Calculated properties

crystal	functional	remark	result
Si (100) (Fd-3m) on a NaN3 (01-12) (R-3m) substrate	r²SCAN+rVV10 with HSE06 band edges	-	VBO (Si relative to NaN3) 3.04 eV; CBO (Si relative to NaN3) -1.08 eV
Ca2Ge (100) (Pnma) on a SrCaSn (001) (Pnma) substrate	r²SCAN+rVV10 with HSE06 band edges	-	VBO (Ca2Ge relative to SrCaSn) 0.0821 eV; CBO (Ca2Ge relative to SrCaSn) 0.158 eV
SrBi2Ta2O9 (100) (Cmc2_1) on a Ge (100) (Fd-3m) substrate	r²SCAN+rVV10 with HSE06 band edges	-	VBO (SrBi2Ta2O9 relative to Ge) -3.25 eV; CBO (SrBi2Ta2O9 relative to Ge) -0.188 eV
Ca3SnO (110) (Pm-3m) on a KErTe2 (10-14) (R-3m) substrate	r²SCAN+rVV10 with HSE06 band edges	4f levels left out	VBO (Ca3SnO relative to KErTe2) 2.15 eV; CBO (Ca3SnO relative to KErTe2) 0.741 eV
SrTiO3 (100) (Pm-3m) on a C (100) (Fd-3m) substrate	r²SCAN+rVV10 with HSE06 band edges	-	VBO (SrTiO3 relative to C) -1.73 eV; CBO (SrTiO3 relative to C) -3.70 eV
Sc2O2S (0001) (P6_3/mmc) on an InP (100) (F-43m) substrate	r²SCAN+rVV10 with HSE06 band edges	-	VBO (Sc2O2S relative to InP) -1.41 eV; CBO (Sc2O2S relative to InP) 0.451 eV
SnF3 (100) (Fm-3m) on a Ca4As2O (001) (I4/mmm) substrate	r²SCAN+rVV10 with HSE06 band edges	-	VBO (SnF3 relative to Ca4As2O) -3.05 eV; CBO (SnF3 relative to Ca4As2O) -0.934 eV
MgGeO3 (11-1) (C2/c) on a Cu2CdGeS4 (010) (Pmn2_1) substrate	r²SCAN+rVV10 with HSE06 band edges	-	VBO (MgGeO3 relative to Cu2CdGeS4) -1.12 eV; CBO (MgGeO3 relative to Cu2CdGeS4) 1.77 eV
Fm-3m NaH(100) on F-43m InSb(100), fit 2	r²SCAN+rVV10 with HSE06 band edges	-	VBO (NaH relative to InSb) -2.14 eV; CBO (NaH relative to InSb) 2.66 eV
MnF2 (110) (P4_2/mnm) on a SnO2 (110) (P4_2/mnm) substrate	r²SCAN+rVV10 with HSE06 band edges	-	VBO (MnF2 relative to SnO2) 0.969 eV; CBO (MnF2 relative to SnO2) 2.93 eV
Bi2Se3 (0001) (R-3m) on an InS (100) (Pnnm) substrate	r²SCAN+rVV10 with HSE06 band edges	-	VBO (Bi2Se3 relative to InS) 1.57 eV; CBO (Bi2Se3 relative to InS) -0.101 eV
AgBr (110) (Fm-3m) on a SnO2 (100) (P4_2/mnm) substrate	r²SCAN+rVV10 with HSE06 band edges	-	VBO (AgBr relative to SnO2) 2.43 eV; CBO (AgBr relative to SnO2) 1.52 eV
Pnma BaI2(101) on Fm-3m CsF(110)	r²SCAN+rVV10 with HSE06 band edges	-	VBO (BaI2 relative to CsF) 2.27 eV; CBO (BaI2 relative to CsF) -1.18 eV
YOF (0001) (R-3m) on a CaUO4 (01-12) (R-3m) substrate	r²SCAN+rVV10 with HSE06 band edges	-	VBO (YOF relative to CaUO4) 0.346 eV; CBO (YOF relative to CaUO4) 3.42 eV
SrO (100) (Fm-3m) on an AlNbO4 (20-1) (C2/m) substrate, fit 2	r²SCAN+rVV10 with HSE06 band edges	-	VBO (SrO relative to AlNbO4) 0.723 eV; CBO (SrO relative to AlNbO4) 0.382 eV
Cs2ZrCl6 (111) (Fm-3m) on a CaCd2As2 (0001) (P-3m1) substrate	r²SCAN+rVV10 with HSE06 band edges	-	VBO (Cs2ZrCl6 relative to CaCd2As2) -4.38 eV; CBO (Cs2ZrCl6 relative to CaCd2As2) -0.365 eV